Calculated properties

Within GGA-PBEsol, NiCuIn4 [P4/mmm] (on the lattice of NiAgIn4) is found to have a resistivity at 300 K of 7.1 μΩ cm.
Within GGA-PBEsol, Sc3Ga [Pm-3m] is found to have a resistivity at 300 K of 67.9 μΩ cm.
Al3 La1 Si1 [I4mm] was studied in r²SCAN, where its resistivity at 300 K equals 24.8 μΩ cm.
Within r²SCAN, Mo1 Nb2 Ru1 [C2/m] is found to have a resistivity at 300 K of 11.2 μΩ cm.